First-principles data

r²SCAN+U run on MnNa5O4 in Pmn2_1, orthorhombic finished: conduction-band effective mass = 9.90 mₑ
r²SCAN run on Ru5TiZr4 in P4/mmm, tetragonal finished: single-crystal elastic constant C11 = 372 GPa, single-crystal elastic constant C12 = 107 GPa, single-crystal elastic constant C13 = 113 GPa, single-crystal elastic constant C33 = 373 GPa, single-crystal elastic constant C44 = 70.0 GPa, single-crystal elastic constant C66 = 71.0 GPa
r²SCAN+rVV10 run on Li3AtBr2 in Cc, monoclinic finished: distance to the convex hull = 24 meV/atom, density = 3.89 g cm⁻³, formation energy per atom including spin-orbit coupling = -1.472 eV/atom
r²SCAN run on EuAgRb2F6 in P-1, triclinic finished: effective density of states for holes at T = 300 K = 2.3e+20 cm⁻³, energy separation to the next valence band of the same spin = 0.00 eV, energy distance to the opposite-spin VBM = 0.25 eV
r²SCAN run on Zn2Au2AgCu2 in C2/m, monoclinic finished: modulus of rigidity = 30.3 GPa, modulus of elasticity = 84.4 GPa, Poisson's ratio σ = 0.39, density = 12.2 g cm⁻³, bulk modulus = 129 GPa, universal anisotropy index A^U = 2.8
r²SCAN run on Sn2ZnLa5 in I4/mcm, tetragonal finished: occupation n_5s per Sn atom = 1.3, occupied Sn 5s band center relative to the Fermi level = -7.22 eV, occupation n_5p per Sn atom = 2.8, occupied Sn 5p band center relative to the Fermi level = -1.99 eV
r²SCAN run on YNi2GaSi in P4/nmm finished: atomic volume = 15.3 A^3/atom
r²SCAN run on AgMnSc2 in P4/mmm, tetragonal finished: μ0M = 0.49 T, spin polarisation at the Fermi level = -24 %
r²SCAN shifted to the HSE06 gap run on KAg2Se2O6 in P-1, triclinic finished: refractive index extrapolated to infinite wavelength = 2.71, electronic part of the relative permittivity (εel) = 7.33, n(589 nm) = 1.80, zero-frequency electronic birefringence Δn(0) = 1.572, birefringence value (Δn) at λ = 589 nm = 1.040, photon energy hν at the 1 per micron onset of direct absorption = 0.90 eV
r²SCAN run on In2MnHf6 in P-62m, hexagonal finished: occupation n_5p per In atom = 2.5, occupied In 5p band center relative to the Fermi level = -2.36 eV
r²SCAN+rVV10 run on PtSbSe4 in C2/m, monoclinic finished: single-crystal elastic constant C11 = 37.6 GPa, single-crystal elastic constant C12 = 21.1 GPa, single-crystal elastic constant C13 = 27.7 GPa, single-crystal elastic constant C22 = 119 GPa, single-crystal elastic constant C23 = 42.9 GPa, single-crystal elastic constant C33 = 77.1 GPa
r²SCAN run on Al2Pt3NiY2 in P3m1, trigonal finished: mean Bader effective charge QB of Y = 1.79 e, mean Bader effective charge QB of Ni = -0.92 e, mean Bader effective charge QB of Pt = -2.08 e, mean Bader effective charge QB of Al = 1.78 e